Computed values

PBE0-D3(BJ) on r²SCAN+rVV10 geometries run on amorphous SiBCN containing 8 atomic percent hydrogen (modeled as Si28B24N54C8H10), one Xe atom, at one cell's bottleneck, in a ring of 4 Si, 4 B, 2 C and 6 N atoms, centred 1.2 Å from the nearest atom of the undisturbed glass, closest contact Xe to H 2.65 Å (remark: not checked against measurements; the glass is a bond-switching model; bonds of the glass change) finished: barrier to permeation (highest point of the easiest path through the glass, relative to the free gas) = 2.97 eV, barrier to diffusion (highest point of the easiest path through the glass, relative to the lowest site) = 3.57 eV
rev-vdW-DF2 on r²SCAN+rVV10 geometries run on amorphous Hf2Si2O5N2 network, one N2 molecule, at one cell's bottleneck, in a ring of 4 Hf, 2 Si, 1 N and 5 O atoms, centred 1.08 Å from the nearest atom of the undisturbed glass, closest contact N to O 2.35 Å (remark: not checked against measurements; a learned potential made the glass; bonds of the glass change; for the intact gas, which may also react with the glass; the barrier is only a lower bound for its path) finished: barrier to permeation (highest point of the easiest path through the glass, relative to the free gas) = 3.76 eV, barrier to diffusion (highest point of the easiest path through the glass, relative to the lowest site) = 4.24 eV
PBE0-D3(BJ) on r²SCAN+rVV10 geometries run on amorphous CaMgSi2O6, one He atom, at one cell's bottleneck, in a ring of 3 Ca, 1 Mg, 2 Si and 6 O atoms, centred 1.56 Å from the nearest atom of the undisturbed glass, closest contact He to O 2.15 Å (remark: not checked against measurements; a learned potential made the glass; bonds of the glass change) finished: barrier to permeation (highest point of the easiest path through the glass, relative to the free gas) = 0.86 eV, barrier to diffusion (highest point of the easiest path through the glass, relative to the lowest site) = 0.92 eV
r²SCAN on r²SCAN+rVV10 geometries run on organosilicate glass (SiCOH) with one methyl group to each Si (modelled as Si22C22O33H66), one Cl2 molecule, at one cell's bottleneck, centred 1.17 Å from the nearest atom of the undisturbed glass, closest contact Cl to H 2.51 Å (remark: not checked against measurements; the glass is a bond-switching model; for the intact gas, which may also react with the glass; one of the path's saddles is unconfirmed, so the barrier may be too low; the top is approximate, as no saddle converged) finished: barrier to permeation (highest point of the easiest path through the glass, relative to the free gas) = 0.78 eV, barrier to diffusion (highest point of the easiest path through the glass, relative to the lowest site) = 0.92 eV
r²SCAN on r²SCAN+rVV10 geometries run on amorphous GeSe2 network, one Ne atom, at one cell's bottleneck, in a ring of 10 Ge and 10 Se atoms, centred 2.5 Å from the nearest atom of the undisturbed glass, closest contact Ne to Se 2.78 Å (remark: not checked against measurements; a learned potential made the glass) finished: barrier to permeation (highest point of the easiest path through the glass, relative to the free gas) = 0.29 eV, barrier to diffusion (highest point of the easiest path through the glass, relative to the lowest site) = 0.33 eV
PBE0-D3(BJ) on r²SCAN+rVV10 geometries run on amorphous As2Se3 network, one NO molecule (remark: not checked against measurements; a learned potential made the glass; the search can miss sites where the gas takes an electron or reacts; in some cells a lower path may be missing, or what the saddle joins is unconfirmed, or the gas is partly an ion, which semilocal DFT favours, or the gas only turns or shifts at the saddle, or the barrier is only a lower bound for its path) finished: barrier to permeation (highest point of the easiest path through the glass, relative to the free gas, median over 5 cells) = 0.61 eV, barrier to diffusion (highest point of the easiest path through the glass, relative to the lowest site, median over 5 cells) = 0.77 eV
PBE0-D3(BJ) on r²SCAN+rVV10 geometries run on amorphous MgAl2O4, one H2 molecule, at one cell's bottleneck, in a ring of 2 Al, 2 Mg and 4 O atoms, centred 1.18 Å from the nearest atom of the undisturbed glass, closest contact H to Mg 1.86 Å (remark: not checked against measurements; a learned potential made the glass; bonds of the glass change) finished: barrier to permeation (highest point of the easiest path through the glass, relative to the free gas) = 1.45 eV, barrier to diffusion (highest point of the easiest path through the glass, relative to the lowest site) = 1.38 eV
PBE0-D3(BJ) on r²SCAN+rVV10 geometries run on amorphous HfAl2O5, one H2 molecule, at one cell's bottleneck, in a ring of 3 Al, 2 Hf and 5 O atoms, centred 1.85 Å from the nearest atom of the undisturbed glass, closest contact H to O 1.79 Å (remark: not checked against measurements; a learned potential made the glass; for the intact gas, which may also react with the glass) finished: barrier to permeation (highest point of the easiest path through the glass, relative to the free gas) = 1.28 eV, barrier to diffusion (highest point of the easiest path through the glass, relative to the lowest site) = 1.21 eV
r²SCAN+rVV10 run on a-SiO2 with OH:Si = 1:6 (Si36O75H6 cell), one Cl2 molecule, at one cell's bottleneck, in a ring of 11 Si and 11 O atoms, centred 2.07 Å from the nearest atom of the undisturbed glass, closest contact Cl to O 2.68 Å (remark: not checked against measurements; the glass is a bond-switching model; counted from a lower form of the glass; a lower path may be missing) finished: barrier to permeation (highest point of the easiest path through the glass, relative to the free gas) = 1.96 eV, barrier to diffusion (highest point of the easiest path through the glass, relative to the lowest site) = 2.32 eV, zero-point correction to the barrier to permeation = 0.04 eV
PBE0-D3(BJ) on r²SCAN+rVV10 geometries run on amorphous Na2Si2O5 network, one triplet O2 molecule (remark: not checked against measurements; a learned potential made the glass; the search can miss sites where the gas takes an electron or reacts; in some cells a lower path may be missing, or one of the path's saddles is unconfirmed, so the barrier may be too low) finished: barrier to permeation (highest point of the easiest path through the glass, relative to the free gas, median over 5 cells) = 1.57 eV, barrier to diffusion (highest point of the easiest path through the glass, relative to the lowest site, median over 5 cells) = 1.42 eV
PBE0-D3(BJ) on r²SCAN+rVV10 geometries run on amorphous porous organosilicate (SiCOH) with a 2:3 molar ratio of methyl groups to silicon (Si27C18O45H54 structural model), one NO molecule, single-cell bottleneck, center-to-nearest-atom distance 2.99 Å in the pristine glass, closest approach 2.86 Å between N and H (remark: not checked against measurements; the glass is a bond-switching model; the search can miss sites where the gas takes an electron or reacts; a lower path may be missing; the top is approximate, as no saddle converged) finished: barrier to permeation (highest point of the easiest path through the glass, relative to the free gas) = -0.13 eV, barrier to diffusion (highest point of the easiest path through the glass, relative to the lowest site) = 0.10 eV
PBE0-D3(BJ) on r²SCAN+rVV10 geometries run on amorphous TiSi2O6 network, one HCl molecule, at one cell's bottleneck, in a ring of 3 Ti, 4 Si and 7 O atoms, centred 2.14 Å from the nearest atom of the undisturbed glass, closest contact H to O 1.67 Å (remark: not checked against measurements; a learned potential made the glass; for the intact gas, which may also react with the glass) finished: barrier to permeation (highest point of the easiest path through the glass, relative to the free gas) = 1.08 eV, barrier to diffusion (highest point of the easiest path through the glass, relative to the lowest site) = 1.45 eV
r²SCAN+rVV10 run on amorphous Ga2O3 network, one Ar atom, single-cell bottleneck, center-to-nearest-atom distance 2.05 Å in the pristine glass, closest approach 2.48 Å between Ar and Ga (remark: not checked against measurements; a learned potential made the glass; bonds of the glass change; one of the path's saddles is unconfirmed, so the barrier may be too low; a lower path may be missing) finished: barrier to permeation (highest point of the easiest path through the glass, relative to the free gas) = 3.99 eV, barrier to diffusion (highest point of the easiest path through the glass, relative to the lowest site) = 3.27 eV, zero-point correction to the barrier to permeation = 0.03 eV